amorphous InGaZnO4, O atom (bonded to 2 Ga and 1 Zn; to 2 Ga and 2 Zn without the defect; 3.70 Å from the defect) at an O vacancy (charge 0; the missing O was bonded to 1 In, 1 Ga and 2 Zn; nearest metals Zn at 1.5 Å, Ga at 2.0 Å, Zn at 2.3 Å, In at 2.9 Å and Ga at 3.3 Å)
functional: LAK on r2SCAN geometries
remark: such values missed their lab check; a learned potential made the glass
electric quadrupole coupling constant C_Q of the O-17 nucleus: 2.32 MHz